DFT results

crystal & space group & case & method & theoretical maximum gap around the Fermi energy [eV] & theoretical gap between the highest occupied and lowest unoccupied levels [eV] & experimental value \\
\hline
Ga2AsSb & P1 & - & MS0 & 0.201 & 0.201 & GaAs0.5Sb0.5 (alloy, F-43m): band gap = 0.81 eV \\
InAlP2 & Cm & neutral F interstitial, 36-atom cell & vdW-DF3-opt2 & 1.455 & 0.000 & Al0.5In0.5P (alloy, F-43m): smallest direct gap = 2.61 eV (film, 6e+17 carriers per cm³, p-type cladding layer in laser structure, photoreflectance) \\
Cd$_8$S$_2$Se$_5$Te & Cm & neutral vacancy on the Se sublattice (site 5 of 5), supercell size: 32 atoms & HISS & 1.828 & 1.828 & - \\
gasparite-(La) (lanthanum arsenate) & - & Ge replacing As, 1-in-4 replacement & DFT-r2SCAN & 4.218 & 0.848 & - \\